Computed values

[r2SCAN meta-GGA] La2B4O9(110) surface (space group P-1, No. 2): γ_surf = 0.80 J/m²
[the study of a defect (r²SCAN+rVV10, against HSE06's band edges)] ordered W0.75Mo0.25Se2 (space group P-6m2, No. 187), vanadium at the W position: mid-gap defect formation energy in the most favourable chemical-potential limit = -0.09 eV
[r2SCAN meta-GGA] YV3O9 (space group C2/c): E_f = -2.82 eV/atom
[r²SCAN+rVV10] Ba3SeO6(111) surface (space group C2/m, No. 12): γ_surf = 0.81 J/m²
[r2SCAN meta-GGA] CaO3(100) surface (space group Aea2, No. 41): ionisation potential from a semi-local functional = 5.04 eV, E_vac − E_CBM (semilocal DFT) = 2.04 eV
[HSE06 hybrid DFT] Sr2Ag(AsO4)2 (space group C2/m, No. 12): theoretical direct gap E_g^dir = 2.36 eV, theoretical energy gap including spin-orbit interaction = 2.22 eV
[r²SCANh] Li3AuNb8O22 (space group P1, No. 1): theoretical E_g = 2.72 eV
[r2SCAN meta-GGA] Sc3Ge2(211) surface (space group P4/mbm, No. 127) (remark: on (211), with the saddle 0.82 eV below the gas): DFT-r2SCAN reaction barrier for NH3 dissociation starting from the free molecule and clean surface = 0.00 eV
[r²SCAN+rVV10] Sc4SeS2 (space group Cmcm): theoretical E_g = 0.00 eV
[an optimally tuned hybrid (PBE-based, with a spin-orbit correction)] CsCuO (space group Cmcm): theoretical direct–fundamental bandgap difference (optimally tuned hybrid functional) = 0.02 eV
[r²SCAN+D4] AlC4N2H4Br3(101) surface (space group C2/c, No. 15): γ_surf = 0.19 J/m²
[r2SCAN meta-GGA] Ca2NbO4 (space group Pbam, No. 55): shear modulus μ = 62 GPa, Young's modulus (Y) = 160 GPa